KTa3O6(TeO3)2 (Pbcm) by r²SCAN shifted to the HSE06 gap => static index of refraction (electronic only) 2.04, optical dielectric constant 4.18, n at 589 nm 2.10, Δn(λ → ∞) 0.102, Δn(589 nm) 0.113, Abbe value 27
Ba2TbSbO6 (Fm-3m) by r²SCAN shifted to the HSE06 gap (remark: 4f levels left out) => static index of refraction (electronic only) 1.93, optical dielectric constant 3.74, n at 589 nm 1.96, Abbe value 46, direct absorption edge (α = 1 μm⁻¹) 6.22 eV, theoretical onset energy in excess of the band gap E_g 0.55 eV
Ba11Ta6S26 (P1) by r²SCAN+rVV10 shifted to the HSE06 gap => static index of refraction (electronic only) 2.66, optical dielectric constant 7.09, n at 589 nm 3.12, Δn(λ → ∞) 0.017, Δn(589 nm) 0.058, direct absorption edge (α = 1 μm⁻¹) 1.69 eV
Rh(SO4)F (P-1) by r²SCAN shifted to the HSE06 gap => static index of refraction (electronic only) 2.00, optical dielectric constant 3.99, n at 589 nm 2.08, Δn(λ → ∞) 0.082, Δn(589 nm) 0.105, Abbe value 15
GaHCl2 (C2/c) by r²SCAN+rVV10 shifted to the HSE06 gap => static index of refraction (electronic only) 1.74, optical dielectric constant 3.02, n at 589 nm 1.77, Δn(λ → ∞) 0.033, Δn(589 nm) 0.034, Abbe value 40
Ag2Cr3NbS8 (C2) by r²SCAN shifted to the HSE06 gap => static index of refraction (electronic only) 3.58, optical dielectric constant 12.8, n at 589 nm 3.40, Δn(λ → ∞) 0.322, Δn(589 nm) 0.136, direct absorption edge (α = 1 μm⁻¹) 0.67 eV
Rb2KCd2Cl7 (I4/mmm) by r²SCAN+rVV10 shifted to the HSE06 gap => static index of refraction (electronic only) 1.69, optical dielectric constant 2.87, n at 589 nm 1.72, Δn(λ → ∞) 0.004, Δn(589 nm) 0.004, Abbe value 36
CsTl2VCl6 (R-3) by r²SCAN+U+rVV10 shifted to the HSE06 gap => static index of refraction (electronic only) 1.83, optical dielectric constant 3.35, n at 589 nm 1.87, Δn(λ → ∞) 0.018, Δn(589 nm) 0.026, Abbe value 24